formula  system  functional  remark  result
bare TiN(100)  MoCl5 adsorbed on a full inhibitor layer of acetone (bound by acetone → C3H5O* + ½ H2; 3.4 per nm²), 1.78 nm² cell  r²SCAN+rVV10  -  closest Mo···C contact, Mo of the molecule to C of an inhibitor 2.37 angstrom; d(Cl_ads–Ti_surf), shortest 2.44 angstrom; z(Mo, precursor) − z(top heavy atom, undisturbed layer) 0.6 angstrom; net Bader charge on the adsorbed molecule -1.34 e
Pt(111) (clean surface)  reaction Ru(tmm)(CO)3 → Ru(tmm)(CO)2* + CO* (Ru(tmm)(CO)3 = tricarbonyl(trimethylenemethane)ruthenium) at a full inhibitor layer of acetic acid (bound by AcOH → C2H3O2* + ½ H2; 7.2 per nm²), supercell area 1.67 nm², p_gas = 10 Pa  transition-state theory on rev-vdW-DF2//r²SCAN+rVV10  not checked against measurements; from a constrained structure, not a true saddle; the inhibitors move aside, over an unknown barrier; with estimated vibrations  log k (base 10, k in s⁻¹) for the surface reaction from the adsorbed state at 250 °C -26.5
Ru(0001) (clean surface)  dimethylbis(methylcyclopentadienyl)hafnium adsorbed on a full inhibitor layer of butanethiol (bound by BuSH → C4H9S* + ½ H2; 5.7 per nm²), A = 1.57 nm² per cell  optB88-vdW//r²SCAN+rVV10  not checked against measurements  molecular adsorption energy (negative if bound) -0.80 eV
amorphous HfO2 with 6.7 OH per nm²  reaction SiMe3(NEt2) → SiMe3* + NEt2* (with one of the surface's OH pulled off it and onto the Si, so that the unit has no bond to the surface; SiMe3(NEt2) = (diethylamino)trimethylsilane), 1.19 nm² cell, gas at 10 Pa  transition-state theory on optB88-vdW//r²SCAN+rVV10  r2SCAN+rVV10 missed its lab check on sticking probabilities; a product has no bond to the surface, and might desorb; one patch of a glass that a learned potential made; the product can fall back, so it assumes a further step that takes 1 s; with estimated vibrations  log10(net TOF / s⁻¹) at 150 °C, without competing reactions -11.5; log10(net TOF / s⁻¹) at 250 °C, without competing reactions -11.6; log10(net TOF / s⁻¹) at 350 °C, without competing reactions -12.5; log10(net TOF / s⁻¹) at 450 °C, without competing reactions -13.2